First-principles data

Q: What does r2SCAN on PBEsol geometries give for randomly placed Cl atoms on Si sites in TiSi2 (space group Fddd) (6.2 per 100 lattice sites, or 9% of the Si sites)?
A: The rough share of the projected density of states at the Fermi level (on Ti) is 79 %, the rough share of the projected density of states at the Fermi level (on Si) is 18 % and the rough share of the projected density of states at the Fermi level (on Cl) is 3 %.